First-principles data

| compound | case | method | remark | result |
|---|---|---|---|---|
| one Se atom on free-standing pristine monolayer 1H-WS2 | at the transition state for passing through | HSE06-D3(BJ) on r2SCAN+rVV10 geometries | bonds of the sheet break open; new bonds form within the sheet | calculated gap between the filled and empty levels at Γ (in a periodic sheet of 81 atoms) 0.75 eV |
| one Cl atom on free-standing monolayer 1H-MoS2 with two S vacancies, one in each face and as close as they can be | at the transition state for passing through | r2SCAN+rVV10 | bonds of the sheet break open | calculated gap between the filled and empty levels at Γ (in a periodic sheet of 79 atoms) 0.72 eV |
| free-standing monolayer h-BN with a 21.8° tilt boundary of pentagons and heptagons, with B-B bonds | in a periodic sheet of 96 atoms | HSE06-D3(BJ) on r2SCAN+rVV10 geometries | - | calculated gap between the filled and empty levels at Γ 4.17 eV |
| one Se atom on a free-standing hexagonal BN monolayer with one N atom and its three nearest neighbours removed and each of the 6 pore-edge atoms saturated by one H | where the atom lands | HSE06-D3(BJ) on r2SCAN+rVV10 geometries | - | calculated gap between the filled and empty levels at Γ (in a periodic sheet of 74 atoms) 3.72 eV |